r2SCAN run on BaEu2(BO3)2 [C2] finished: crystallographic density Dx = 5.41 g cm⁻³, formation energy with respect to competing phases = 105 meV/atom, cohesion energy = 6.19 eV per atom
r2SCAN+rVV10 run on NaOH [Cmcm] finished: crystallographic density Dx = 2.39 g cm⁻³, formation energy with respect to competing phases = -114 meV/atom, cohesion energy = 3.58 eV per atom; vs experiment: density 2.03 g/cm³, cohesive energy 999.75 kJ/mol (enthalpy of atomisation at 298.15 K)
r2SCAN+rVV10 run on CaCuAs [P63/mmc] finished: crystallographic density Dx = 5.05 g cm⁻³, formation energy with respect to competing phases = -86 meV/atom, cohesion energy = 4.08 eV per atom
r2SCAN run on VCuB [Pnma], nonmagnetic calculation finished: crystallographic density Dx = 7.07 g cm⁻³, cohesion energy = 5.17 eV per atom, DOS at EF = 0.62 per eV per atom
r2SCAN run on Cs2NiAs2 [Cmcm] finished: crystallographic density Dx = 4.87 g cm⁻³, formation energy with respect to competing phases = -44 meV/atom, cohesion energy = 2.90 eV per atom
r2SCAN+rVV10 run on EuB2OF6 [P-1] finished: crystallographic density Dx = 4.56 g cm⁻³, formation energy with respect to competing phases = 41 meV/atom, cohesion energy = 5.67 eV per atom
r2SCAN+U run on LiCoO2 [Fd-3m] finished: crystallographic density Dx = 5.13 g cm⁻³, formation energy with respect to competing phases = -56 meV/atom; vs experiment: LiCoO2 (R-3m): density 5.03 g/cm³
r2SCAN run on NaGaH2 [Pnma] finished: crystallographic density Dx = 2.74 g cm⁻³, formation energy with respect to competing phases = -21 meV/atom, cohesion energy = 2.36 eV per atom